Calculated properties

Task: estimate the r2SCAN+U result for the (110) facet of inverse trirutile Mn2TeO6 [P42/mnm, tetragonal].
Answer: surface energy per unit area 0.83 J/m^2

Task: estimate the GGA-PBEsol result for the (113) facet of AlZn5La2 [Amm2, orthorhombic].
Answer: surface energy per unit area 1.19 J/m^2

Q: What does r²SCAN give for the (001) facet of Ni2YSi2 [I4/mmm, tetragonal] (ISPIN = 1)?
A: The surface energy per unit area is 1.89 J/m^2.

Task: estimate the r²SCAN result for the (221) surface of Fe5Ir3 [Cmmm].
Answer: surface energy per unit area 2.46 J/m^2

Task: estimate the r²SCAN result for the (11-20) surface of Mg3BN3 [P63/mmc].
Answer: surface energy per unit area 1.20 J/m^2

Q: What does r²SCAN give for the (0001) surface of LiGdTe2 [P3m1]?
A: The surface energy per unit area is 0.36 J/m^2.

Q: What does r²SCAN give for the (11-1) facet of InBiO4 [P21/c, monoclinic] (remark: may be polar)?
A: The surface energy per unit area is 1.13 J/m^2.

Q: What does r²SCAN give for the (100) facet of InBe2Hf2 [P4/mbm, tetragonal]?
A: The surface energy per unit area is 2.26 J/m^2.